- Si(100)-(2×1), with one H on each dimer atom, band of the rock of CH3 bonded to C (mixed with the symmetric Mo-N stretch of N bonded to C and Mo; the highest in wavenumber of 5 such; one mode per cell) at the reacting site after the step Si-H* + Mo(NtBu)2(NMe2)2 → Si-Mo(NtBu)2(NMe2)* + HNMe2, 1.2 nm² cell: PBEsol (remark: not checked against measurements; the product may have lower forms) infrared intensity (per cell, field normal to the surface) 2.8 km/mol
- bare molybdenum (110) substrate, band of the symmetric Mo-C stretch of CH bonded to two C and three Mo (mixed with the Mo-C stretch of C bonded to three C and Mo; one mode per cell) at the reacting site after the step Pt(MeCp)Me3 → Pt(MeCp)Me2* + Me*, cell area 1.1 nm²: rev-vdW-DF2 (remark: not checked against measurements; other bonds also changed, which the equation doesn't show; the product may have lower forms) infrared intensity (per cell, field normal to the surface) 0.2 km/mol
- β-Ga2O3(010) with no adsorbed species, band of the torsion of CH3 bonded to Si (mixed with the rock of CH3 bonded to Si; one mode per cell) at the reacting site after the step SiMe3(NMe2) → SiMe3* + NMe2*, cell area 1.4 nm²: r2SCAN+rVV10 (remark: not checked against measurements; the product may have lower forms; less sure, as it couples to atoms that were held) infrared intensity (per cell, field normal to the surface) 0.7 km/mol
- β-Si3N4(10-10) covered with NH2 (4.5 nm⁻²) and NH (4.5 nm⁻²), band of the umbrella of CH3 bonded to Si (3 modes per cell) at the reacting site after the step N-H* + SiMe3(NMe2) → N-SiMe3* + HNMe2, cell area 1.3 nm²: PBEsol (remark: not checked against measurements; the product may have lower forms; rough, from few k-points) infrared intensity (per cell, summed over both in-plane directions) 110 km/mol
- α-cristobalite SiO2(101) surface with 4.9 single silanol groups per nm², band of the bend of OH bonded to Hf and Si (one mode per cell) at the reacting site after the step O-H* + HfI4 → O-HfI3* + HI, cell area 1.6 nm²: r2SCAN+rVV10 (remark: not checked against measurements; the product may have lower forms) infrared intensity (per cell, field normal to the surface) 130 km/mol
- hydroxylated m-HfO2(-111) surface (OH coverage: 2.3 nm⁻² terminal, 2.3 nm⁻² bridging), band of the bend of OH bonded to two Hf (the higher in wavenumber of 2 such; one mode per cell) at the reacting site after the step O-H* + MoF6 → O-MoF5* + HF, cell area 1.3 nm²: PBEsol (remark: not checked against measurements; other bonds also changed, which the equation doesn't show; the product may have lower forms) infrared intensity (per cell, field normal to the surface) 1.0 km/mol
- amorphous InGaZnO4 with 6.9 OH/nm², band of the Al-O stretch of O bonded to Al and two Zn (mixed with the skeletal bend at Zn bonded to four O; one mode per cell) at the reacting site before the step O-AlCl2* + H2O → O-AlCl(OH)* + HCl (earlier: AlCl3 monomer binds at O-H and loses Cl as HCl), cell area 1.2 nm²: PBEsol (remark: not checked against measurements; one small patch, and a learned potential made the glass) infrared intensity (per cell, field normal to the surface) 58 km/mol
- zinc-blende ZnS(110) with 1 ML of H2S (one per surface Zn), one-third dissociated into SH and H, band of the wag of SH2 bonded to Zn (the lower in wavenumber of 2 such; 2 modes per cell) at the reacting site before the step S-H* + SiMe3(NMe2) → S-SiMe3* + HNMe2, cell area 1.2 nm²: PBEsol (remark: not checked against measurements; rough, from few k-points) infrared intensity (per cell, summed over both in-plane directions) 21 km/mol
- bare p(2x2) Ge(100) slab with buckled Ge–Ge dimers, band of the Mo-O stretch of O bonded to Mo (one mode per cell) at the reacting site before the step MoO2Cl* → MoO2* + Cl* (earlier: MoO2Cl2 dissociates at its bond to Cl), cell area 1.3 nm²: rev-vdW-DF2 (remark: not checked against measurements) infrared intensity (per cell, field normal to the surface) 0.6 km/mol
- AlN(0001) slab with its topmost Al atoms present as 75% Al–OH and 25% Al–H2O, band of the bend of OH bonded to Al (mixed with the torsion of OH2 bonded to Al; Al-O stretch of OH bonded to Al; the lower in wavenumber of 2 such; 5 modes per cell), cell area 1.0 nm²: PBEsol (remark: not checked against measurements; the slab has an unscreened polarization field; rough, from few k-points) infrared intensity (per cell, summed over both in-plane directions) 440 km/mol
- amorphous Al2O3 with 7.2 OH per nm², band of the bend of OH bonded to Al (mixed with the antisymmetric Al-O stretch of OH bonded to three Al; the lower in wavenumber of 2 such; one mode per cell), 1.1 nm² cell: rev-vdW-DF2 (remark: not checked against measurements; one small patch, and a learned potential made the glass; less sure, as it couples to atoms that were held) infrared intensity (per cell, field normal to the surface) 16 km/mol
- bare iridium (111) substrate, band of the antisymmetric C-H stretch of CH3 bonded to C (4 modes per cell) at the reacting site after the step ZnEt* → Zn* + Et* (earlier: ZnEt2 dissociates at its bond to Et), cell area 1.0 nm²: rev-vdW-DF2 (remark: not checked against measurements; the product may have lower forms) infrared intensity (per cell, field normal to the surface) 29 km/mol